Calculated properties

r2SCAN run on BaO3Sc (space group Pm-3m) finished: average Bader volume per Ba atom = 22.6 Å3, average Bader volume per Sc atom = 8.1 Å3, average Bader volume per O atom = 14.1 Å3
r2SCAN run on Ir5Nd (space group P6/mmm) finished: average Bader volume per Nd atom = 17.6 Å3, average Bader volume per Ir atom = 17.5 Å3
r2SCAN run on VFe5Si2 (space group R-3m) finished: average Bader volume per V atom = 8.7 Å3, average Bader volume per Fe atom = 10.9 Å3, average Bader volume per Si atom = 11.9 Å3
r2SCAN run on C3Ca3CoN3 (space group P63/m) finished: average Bader volume per Ca atom = 13.4 Å3, average Bader volume per Co atom = 19.3 Å3, average Bader volume per C atom = 11.6 Å3, average Bader volume per N atom = 19.0 Å3
r2SCAN run on Al3RhTi12 (space group P4/mmm) finished: average Bader volume per Ti atom = 14.1 Å3, average Bader volume per Rh atom = 26.6 Å3, average Bader volume per Al atom = 22.1 Å3
r2SCAN run on Mg2RhSi2 (space group P4/mbm) finished: average Bader volume per Mg atom = 5.9 Å3, average Bader volume per Rh atom = 24.8 Å3, average Bader volume per Si atom = 22.0 Å3
r2SCAN+U run on F8Na2Np (space group I4/mmm) finished: average Bader volume per Na atom = 8.2 Å3, average Bader volume per Np atom = 13.1 Å3, average Bader volume per F atom = 15.1 Å3
r2SCAN run on Ba2In13Ir4 (space group Cmc21) finished: average Bader volume per Ba atom = 27.7 Å3, average Bader volume per Ir atom = 25.1 Å3, average Bader volume per In atom = 22.9 Å3